PtCoGeSi (Pm) by PET-OMat-S (machine-learned potential) => bulk modulus B 163 GPa
tetragonal Fe₇Co₄Mn₃ (P4/mmm) by GGA-PBE => N(E) within ~0.4 eV of EF 0.994 states/eV per atom, spin polarization near the Fermi level 7.38 %, largest atomic spin magnetic moment 2.811 Bohr magnetons